magnesium sulfite in #148
functional: HSE
calculated Eg (direct): 6.47 eV

RaB2O4 in Pbcn
functional: HSE
calculated Eg (direct): 6.07 eV

Al3InP4 in #186
functional: HSE
calculated Eg (direct): 2.32 eV

Sn7Ti3ScSbO16 in #1
functional: HSE
calculated Eg (direct): 1.98 eV

Ta2SrBaO7 in #71
functional: HSE
calculated Eg (direct): 4.21 eV
bandgap calculated with spin–orbit coupling (SOC): 3.74 eV

Rb2Ge2SiO7 in #9
functional: HSE
calculated Eg (direct): 4.88 eV

MgRb2B2O5 in #5
functional: HSE
calculated Eg (direct): 5.03 eV

In2(O2)F4 in C2/m
functional: HSE
calculated Eg (direct): 3.89 eV